Computed values

Sr₆Zn₅In (space group Cmmm) | r2SCAN | E_form: -0.2 eV/atom
Ti₄Pt₃Cu₄ (space group Immm) | r2SCAN | E_form: -0.6 eV/atom